| Crystal | Space group | System | Functional | Result |
|---|---|---|---|---|
| CaI8Pb3 | - | 2D sheet, in-plane strain: +0.75%, biaxial | PBE | mean distance to the nearest neighbour 3.219 Å; height between the outermost atoms 3.703 Å; shortest distance from Pb to its first shell of neighbours 3.278 Å; longest distance from Pb to its first shell of neighbours 3.279 Å |
| Hf2TiNbN4 | R3m | +2% biaxial strain in the (0001) plane, other dimensions held | PBEsol | mean distance to the nearest neighbour 2.212 Å; shortest distance from Nb to its first shell of neighbours 2.226 Å; longest distance from Nb to its first shell of neighbours 2.249 Å |
| triclinic As2Ga2InP4Sb3 | P1, no. 1 | cell parameters taken from InGa2Al3As2P4 | PBEsol | mean distance to the nearest neighbour 2.432 Å; mean distance from the Sb site to its 4 nearest neighbours 2.840 Å |
| monoclinic N4Ti2WZr | P2/m, no. 10 | cell parameters taken from CrTi2ZrN4 | PBEsol | mean distance to the nearest neighbour 2.102 Å; mean distance from the W site to its 6 nearest neighbours 2.169 Å |
| Nb4C3Si | P63/mmc | +1.2% shear strain between [0001] and [1-100] | PBEsol | mean distance to the nearest neighbour 2.243 Å; shortest distance from C to its first shell of neighbours 2.155 Å; longest distance from C to its first shell of neighbours 2.255 Å |
| monoclinic C2Ge2Si3Sn | Cm, no. 8 | +2% strain along the [001] axis, no transverse cell relaxation | PBEsol | mean distance to the nearest neighbour 2.080 Å; shortest distance from C to its first shell of neighbours 1.885 Å; longest distance from C to its first shell of neighbours 2.235 Å |
| trigonal BiSbSe2 | P3m1, no. 156 | cell parameters taken from BiSbTe2 | PBE+D3(BJ) | mean distance to the nearest neighbour 2.928 Å; mean distance from the Se site to its first shell of neighbours 2.994 Å |
| TaSnS4 | - | sheet | PBEsol | mean distance to the nearest neighbour 2.478 Å; height between the outermost atoms 2.880 Å; lattice constant a 3.499 Å; lattice constant b 6.431 Å; mean distance from the S site to its 3 nearest neighbours 2.532 Å |
| S4Sc2Zn | - | 2D sheet, cell parameters taken from ZnAl2S4 | PBE | mean distance to the nearest neighbour 2.395 Å; height between the outermost atoms 9.819 Å; mean distance from the Sc site to its first shell of neighbours 2.513 Å |
| In3SbS2Se4 | Cm | +1.5% uniaxial strain along [100], other dimensions held | PBE+D3(BJ) | mean distance to the nearest neighbour 2.651 Å; shortest distance from In to its first shell of neighbours 2.514 Å; longest distance from In to its first shell of neighbours 3.043 Å |
| TiGeO4 | Pmn21 | on the lattice of SnGeO4 | PBE | mean distance to the nearest neighbour 1.934 Å; mean distance from the Ti site to its 6 nearest neighbours 2.040 Å |
| orthorhombic CN3Ti4 | Cmmm, no. 65 | +1.6% strain along the [001] axis, no transverse cell relaxation | PBE | mean distance to the nearest neighbour 2.132 Å; shortest distance from C to its first shell of neighbours 2.117 Å; longest distance from C to its first shell of neighbours 2.141 Å |
| rhombohedral Al2AsP | R3m, no. 160 | +2.4% shear deformation between [0001] and [1-100] | PBEsol | mean distance to the nearest neighbour 2.391 Å; shortest distance from P to its first shell of neighbours 2.371 Å; longest distance from P to its first shell of neighbours 2.403 Å |
| monoclinic Br2CuFTa | P2/m, no. 10 | cell parameters taken from VCuBr2F | r2SCAN | mean distance to the nearest neighbour 2.369 Å; mean distance from the Ta site to its 2 nearest neighbours 2.011 Å |
| rhombohedral BiNiO3 | R3c, no. 161 | (0001) biaxial strain, ε_∥ = +1%, ε_⊥ = 0 | PBEsol | mean distance to the nearest neighbour 2.034 Å; shortest distance from Bi to its first shell of neighbours 2.363 Å; longest distance from Bi to its first shell of neighbours 2.407 Å |
| S2Se2SiSn | - | 2D sheet, in-plane strain: +3%, biaxial | r2SCAN | mean distance to the nearest neighbour 2.467 Å; height between the outermost atoms 2.849 Å; shortest distance from Sn to its first shell of neighbours 2.604 Å; longest distance from Sn to its first shell of neighbours 2.692 Å |
| 24R-CSi | R3m, no. 160 | +1.5% strain along the [0001] axis, no transverse cell relaxation | LDA | mean distance to the nearest neighbour 1.884 Å; shortest distance from Si to its first shell of neighbours 1.883 Å; longest distance from Si to its first shell of neighbours 1.907 Å |
| monoclinic HfPtS2Se2 | Pm, no. 6 | +1.5% shear deformation between [010] and [100] | PBE+D3(BJ) | mean distance to the nearest neighbour 2.478 Å; shortest distance from S to its first shell of neighbours 2.413 Å; longest distance from S to its first shell of neighbours 2.579 Å |
| trigonal CdS2Se2Zn3 | P3m1, no. 156 | cell parameters taken from MgZn3S2Se2 | PBE | mean distance to the nearest neighbour 2.417 Å; mean distance from the Cd site to its 4 nearest neighbours 2.566 Å |
| monoclinic Sb4Se3Te3 | Pm, no. 6 | -3% strain along the [100] axis, no transverse cell relaxation | PBE+D3(BJ) | mean distance to the nearest neighbour 2.782 Å; shortest distance from Sb to its first shell of neighbours 2.641 Å; longest distance from Sb to its first shell of neighbours 3.472 Å |
| MoS2 | - | 2D sheet, in-plane strain: +1%, biaxial | PBEsol | mean distance to the nearest neighbour 2.398 Å; height between the outermost atoms 3.098 Å; shortest distance from S to its first shell of neighbours 2.398 Å; longest distance from S to its first shell of neighbours 2.398 Å |
| rhombohedral GaSbSr | R3, no. 146 | cell parameters taken from SrSiSb | PBEsol | mean distance to the nearest neighbour 2.793 Å; mean distance from the Ga site to its 3 nearest neighbours 2.590 Å |
| monoclinic MoS4Ti | P2/m, no. 10 | (001) biaxial strain, ε_∥ = +3%, ε_⊥ = 0 | PBE+D3(BJ) | mean distance to the nearest neighbour 2.426 Å; shortest distance from Ti to its first shell of neighbours 2.422 Å; longest distance from Ti to its first shell of neighbours 2.432 Å |
| tetragonal Hg4MgTe5 | I-4m2, no. 119 | +2.25% shear deformation between [110] and [001] | PBEsol | mean distance to the nearest neighbour 2.808 Å; shortest distance from Mg to its first shell of neighbours 2.784 Å; longest distance from Mg to its first shell of neighbours 2.795 Å |